Computed values

- Sn2ZrTiO6 (#99): GW (G0W0@PBE) calculated smallest direct gap 2.984 eV